Calculated properties

crystal & system & functional & remark & result \\
\hline
CH3CH2CH2CH adsorbed on the Si-terminated HfSi(210) surface (b < c < a) & - & rev-vdW-DF2 & this method missed its lab check & E_f (vs. CH4(g), H2(g)) 2.06 eV \\
self-trapped holes (a peroxide at charge +2) in amorphous In-Ga-Zn oxide (In:Ga:Zn = 4:2:3) & mean over sites at the top of the valence band, Fermi level at the conduction band minimum, against the perfect film & hybrid DFT (HSE06) & a learned potential made the glass; not checked against measurements, and a related check on crystals missed & charged-state formation energy (q = +2) 2.88 eV \\